First-principles data

Crystal, Space group, System, Theory, Remark, Result
AlBNSb, P3m1, -, LDA, -, cell volume per atom 16.2 A^3/atom
HfZrN2, C2/m, C2/m ordered phase, SevenNet-l3i5 (machine-learned potential), -, polycrystalline transverse sound velocity 3.440 km s⁻¹; Debye characteristic temperature from elastic data 499.8 K
Ti2MnRu, P4/mmm, -, PBE, -, longitudinal sound speed in the polycrystalline material 6.386 km s⁻¹; polycrystalline transverse sound velocity 3.394 km s⁻¹; Debye characteristic temperature from elastic data 468.9 K
Zn4SnSe5, I4/mmm, -, PBEsol, -, cell volume per atom 20.0 A^3/atom
MoVS4, -, free-standing 2D crystal, r2SCAN, -, density of electronic states g(E) within roughly 0.2 eV on either side of the Fermi level 0.483 states/eV per atom
V5CN4, R-3m, -, r2SCAN, -, a-axis length 2.907 Å; c-axis lattice parameter 35.61 Å; calculated density 6.171 g/cm³; mean nearest-neighbor separation 2.040 Å; shortest N–neighbor distance in the first coordination shell 2.041 Å; longest N–neighbour distance in the first coordination sphere 2.109 Å
Fe2CoPd, P4/mmm, -, EAM (force field), -, cell volume per atom 12.4 A^3/atom
PbCd2SeTe2, Cm, -, r2SCAN+rVV10, doubtful: it includes the strain energy of another functional's geometry, enthalpy of formation -0.46 eV/atom